When V4AlTe8 (F-43m) (on the lattice of Nb4AlTe8) is calculated with r2SCAN, the largest atomic spin magnetic moment is 1.989 μB.